[hybrid DFT (HSE06)] ordered In0.25Al0.75P0.5Sb0.5 (space group Cmm2): E_f = -0.38 eV per atom
[DFT (r2SCAN)] BaZnO2 (space group R-3m): theoretical bandgap = 2.78 eV